Simulation summary

Formula	Space group	Case	Theory	Remark	Result
Ge1 Rh1 Si2 Sr1	I4mm	neutral Sr vacancy (V$_\text{Sr}$), 25-atom host supercell	DFT-PBEsol	-	DOS within ~0.4 eV of E$_F$ 0.441 states/eV per atom
N1 Sn3 Zr5	P6$_3$/mcm	neutral Zr vacancy (V$_\text{Zr}$) (8-fold site), 36-atom host supercell	HISS	-	DOS within ~0.4 eV of E$_F$ 0.432 states/eV per atom
Cu1 Pd1 Sn1	I4/mmm	neutral Sn antisite on the Pd site (Sn$_\text{Pd}$), 30-atom host supercell	hybrid DFT (HSE06)	-	DOS within ~0.4 eV of E$_F$ 0.269 states/eV per atom
SrCaCu2P2	P-3m1	neutral Cu vacancy, 24-atom cell	hybrid DFT (HSE06)	-	DOS within ~0.4 eV of E$_F$ 0.147 states/eV per atom
Al4 Cr1 Mo1 Ru6	Amm2	-	OFR2	-	DOS within ~0.4 eV of E$_F$ 0.499 states/eV per atom; spin polarization near the Fermi level 30.01 %; maximum atom-resolved spin moment 1.794 μB; mixing energy relative to CrRu$_3$Al$_2$ and MoRu$_3$Al$_2$ in the Cmmm structure -10.47 meV per atom
Cu3 Pd4 V1	Pmma	Cr replacing vanadium (Cr$_\text{V}$), 1 of 4 replaced	DFT-PBEsol	doubtful	DOS within ~0.4 eV of E$_F$ 0.747 states/eV per atom; spin polarization near the Fermi level -2.90 %; total magnetic moment per cell 1.836 μB; maximum atom-resolved spin moment 2.970 μB
Al1 C3 Cr2 Ti2	P6$_3$/mmc	-	mBEEF	-	DOS within ~0.4 eV of E$_F$ 0.334 states/eV per atom; spin polarization near the Fermi level 30.89 %; maximum atom-resolved spin moment 2.263 μB
Al2 Sc3 Zn9	C2/m	Nb replacing Sc (Nb$_\text{Sc}$) (12-fold site), 1 of 6 replaced	DFT-PBEsol	-	DOS within ~0.4 eV of E$_F$ 0.466 states/eV per atom
Ta3AlC2 MAX phase	-	Bi substituting for Al, 1 in 8	DFT-PBEsol	-	DOS within ~0.4 eV of E$_F$ 0.267 states/eV per atom
As1 Cu3 S4	P$\bar{4}$3m	Al replacing As (Al$_\text{As}$), 1 of 4 replaced	DFT (r2SCAN)	-	DOS within ~0.4 eV of E$_F$ 0.423 states/eV per atom
Ba1 Ge4 Rh6	P$\bar{6}$m2	neutral N interstitial (N$_\text{i}$), 33-atom host supercell	SOGGA	-	DOS within ~0.4 eV of E$_F$ 0.425 states/eV per atom
TiSe (titanium monoselenide)	P$\bar{6}$m2	I replacing Se (I$_\text{Se}$), 1 of 18 replaced	r²SCAN+D3(BJ)-ATM	-	DOS within ~0.4 eV of E$_F$ 0.391 states/eV per atom